We ran HSE06 on r2SCAN geometries on an O atom (bonded to 1 In, 1 Ga and 1 Zn; 3.94 Å from the defect) at an O vacancy with one H 3.5 Å away (charge -1; as H on metal; the missing O was bonded to 1 Ga and 3 Zn; the metals nearest to the vacant site are Zn at 1.5 Å, Ga at 1.7 Å, Zn at 2.0 Å, In at 3.3 Å and Ga at 3.5 Å) in amorphous oxide with a metal composition of In:Ga:Zn = 3:2:1 (remark: such values missed their lab check; a learned potential made the glass; metals trap two of the electrons, and in HSE06 such forms are almost never as stable as charge +1; the sign means little, as η is near 1) and found that its ¹⁷O quadrupolar coupling constant C_Q is -3.15 MHz.
When a free-standing 1.09 nm diameter [100] nanowire of Pt2Si (space group I4/mmm) (24 atoms per repeat, as Pt16Si8, 300 K, current along the wire) is calculated with PBEsol on rescaled r2SCAN geometries (remark: not checked against measurements), the ballistic conductance is 8.32 G₀, the specific ballistic conductance Gb/A is 0.690 ×10¹⁵ S/m², the specific ballistic conductance (G/A) divided by its bulk value is 1.38 and the conductivity relative to bulk at the same constant relaxation time is 0.682.
We ran B3LYP-D4/C-PCM on the first intermediate in the aqueous cleavage of the Si-H bond of SiF3-H by NH2O⁻ (3 further explicit waters, etchant at 1 mol/L, associative path; at this point: adduct) and found that its internuclear distance of the scissile Si–H bond to the leaving group is 1.476 Å, its d(Si–O) of the new bond is 1.689 Å and its angle subtended at the central atom by the added group and the leaving group is 124 °.
We ran r2SCAN on r2SCAN+rVV10 geometries on an N atom (in C9H17N2Zr; bonded to 2 C and Zr; one of 2 alike) of the adsorbed product of the step O-H* + ZrCp(NMe2)3 → O-Zr(C5H5)(NMe2)2* + HNMe2 on a-Ta2O5 (4.7 OH/nm²) (adsorbate coverage of 0.79 per nm²) (remark: one small patch, and a learned potential made the glass; the surface is metastable, as it has a lower form; the product may have lower forms) and found that its atoms-in-molecules (AIM) charge on N in the ground state is -1.29 e, its Bader charge on N in the core-hole state, including the charge of the hole is -1.21 e, its Bader electron gain ΔN of the adsorbate in response to core ionization (overestimates the transferred charge) is 0.11 and its difference between the highest and lowest initial-state N 1s shifts of like atoms is 0.27 eV.
We ran DD-r2SCAN on the selenium-boron pair (Se_Si–B_Si) in diamond cubic Si (space group Fd-3m, No. 227) (total spin moment of 0 μB in the +1 charge state and 1 μB in the 0 charge state) and found that its trap level Et − Ev (1+/0) is 0.80 eV and its donor ionization energy (1+/0) is 0.35 eV.
We ran DFT-HSE06 on C on N's site next to a vacancy of N in BN (space group F-43m) (charge -1, spin 1/2, about Cs symmetry, nucleus: N with 4 B at 1.53 to 1.58 Å, 4.01 Å from the atom with the most spin, mean of 2 alike) and found that its PAW-sphere p spin population of the atom is 0.009 electrons.
When the transition state for diffusion of C into the Al-terminated θ-CuAl2(001) surface (carbon coverage 1.4 nm⁻², connecting the most favorable sites at most 2.15 Å and 2.15–5 Å beneath the surface) is calculated with rev-vdW-DF2, the maximum host-atom displacement is 0.56 Å and the host strain energy E_strain is 0.79 eV.
We ran r2SCAN ΔSCF on r2SCAN+rVV10 geometries on a Br atom (no bond to the surface; accepting 2 H bonds from O) of reacted HBr (split into Br (with no bond to the surface) and H (on O)) on (2×1)-reconstructed Ge(100) surface with one Ge–OH and one Ge–H per dimer, all Ge–OH on the same side of the row (adsorbate coverage of 0.78 per nm²) (remark: not checked against measurements; other products may be lower) and found that its Br 3d5/2 binding energy minus that of Br bonded to H in gaseous HBr is -4.95 eV, its Br 3d5/2 binding-energy shift excluding final-state relaxation, relative to Br bound to H in gaseous HBr is -1.99 eV and its final-state contribution to the Br 3d5/2 core-level shift relative to Br bonded to H in gas-phase HBr is -2.96 eV.
We ran r2SCAN+rVV10 on the band of the Ru-C stretch of C bonded to O and Ru (one mode per cell) at the reacting site after the step W(CO)6 → W(CO)5* + CO* on Ru(0001) (clean) (lateral cell size 1.0 nm²) (remark: not checked against measurements; the product may have lower forms) and found that its per-cell infrared absorption intensity for light polarized normal to the surface is 0.3 km/mol.
When the reaction Ge2H6(g) → GeH3* + GeH3* (dissociative adsorption) at the two atoms of one dimer (bare Si and bare Si) on H-terminated Si0.25Ge0.75(001)-(2×1) apart from the reaction site, pseudomorphically strained to Si (−3.0%) (2.36 nm² slab cell) is calculated with HSE06-D3(BJ)//r2SCAN+rVV10 (remark: r2SCAN+rVV10 missed its lab check on barriers; a lower path may exist; one random arrangement of the alloy), the transition-state energy relative to the adsorbed state is 0.55 eV, the relative energy of the transition state (zero = separated reactants) is -0.21 eV, the reverse activation barrier Ea(rev) is 2.65 eV and the overall barrier height, largest energy difference between any state and a later, higher one is 0.55 eV.
We ran ωB97M-V//ωB97X-D3(BJ) on the gas-phase dissociation MnCp(CO)(N2) → MnCp(N2) + CO (remark: not checked against measurements; a ground state's spin is unsure) and found that its energy required to break the bond at T = 0 K is 0.96 eV.
We ran rev-vdW-DF2 on an ordered monolayer of the carboxylic acid C12H24O2 (R-COOH → RCOO* + ½ H2, R = undecyl) on unmodified nickel (111) (grafting density 3.85 molecules/nm², 1 per simulation cell) (remark: not checked against measurements) and found that its reaction energy per molecule relative to the uncoated surface and gas-phase molecules (negative = favorable) is -1.71 eV, its area-normalised energy of reaction between the uncoated substrate and the vapour (negative when exothermic) is -6.6 eV/nm² and its φ (uncoated substrate) is 5.37 eV.
We ran RPBE//r2SCAN+rVV10 on the reaction Fe(hfac)* → Fe(hfac)(g) at the added Fe atom (originally bonded to 4 Fe) on Fe(110) with an adatom (1.44 nm² cell) (remark: not checked against measurements; another spin state is close in energy) and found that its energy required for desorption of the etch product is 2.19 eV.
When an O atom (bonded to 3 In and 1 Zn; 3.08 Å from the defect) at an O vacancy (charge 0; the missing O was bonded to 3 In; nearest metals In at 2.1 Å, In at 2.2 Å, In at 2.8 Å, In at 3.6 Å and In at 3.6 Å) in amorphous oxide with a metal composition of In:Ga:Zn = 10:1:1 is calculated with DFT-r2SCAN (remark: not checked against measurements; a learned potential made the glass; it may ionize in a larger cell; includes a lasting rearrangement of the glass; with the core hole its sign may differ), the initial-state ΔBE(O 1s) vs. the O mean in the defect-free film is 0.36 eV and the initial-state O 1s core-level shift (CLS) from the same atom's binding energy in the pristine structure is 0.16 eV.
We ran DFT-r2SCAN on C bound to the Zr vacancy in ZrSi2 (space group Cmcm, No. 63) (C coordination: 3 Si + 1 Zr) and found that its smallest ħω of the three localized C modes in a rigid host lattice is 52 meV, its ħω_2 of C in the frozen host (ω1 ≤ ω2 ≤ ω3) is 89 meV and its vibrational quantum hν of C in a rigid host (stiffest of three modes) is 92 meV.
When dissolved Re in NiAl (space group Pm-3m) (rich limits set by the pure elements or spontaneous vacancies, ignoring other compounds) is calculated with optB86b-vdW on r2SCAN geometries (remark: the same calculation in r2SCAN missed its lab check; this route is in doubt), the activation energy for Al-vacancy-mediated diffusion at equilibrium under Ni-rich conditions, referenced to the most stable site is 2.53 eV and the activation energy for Al-vacancy-mediated diffusion at equilibrium under Al-rich conditions, referenced to the most stable site is 5.62 eV.